DFT results

- CH2C(O)O(ads) → CHC(O)O(ads) + H(ads) on the Mo(110) surface: RPBE//rev-vdW-DF2 forward activation barrier from the adsorbed reactant 0.99 eV
- SiF3CH3(a) → CH3(a) + SiF3(a) on the ruthenium (0001) surface: rev-vdW-DF2 (remark: this method missed its lab check) forward activation barrier from the adsorbed reactant 0.77 eV, TS energy vs. gas-phase reactant 0.47 eV